Task: estimate the r2SCAN result for an O atom (bonded to 1 In and 2 Ga; 2.72 Å from the defect) at interstitial H (charge -1; as H on metal; nearest metals Ga at 1.6 Å, Zn at 1.7 Å, Ga at 3.1 Å, Ga at 3.1 Å and Ga at 3.1 Å) in low-density a-InGaZnO4 model with ρ = 5.53 g·cm⁻³ (remark: such values missed their lab check; a learned potential made the glass; usually not the lowest form at this charge).
Answer: quadrupole coupling C_Q of ¹⁷O 5.72 MHz and field-gradient asymmetry η 0.26

Task: estimate the DD-PBE0 on HSE06 geometries result for titanium substituting for hafnium in monoclinic hafnia (charge -2, spin 1, about C1 symmetry, nucleus: Hf with 7 O at 2.04 to 2.28 Å, 3.38 Å from the atom with the most spin).
Answer: net spin on the atom (in its Voronoi cell) 0.011 electrons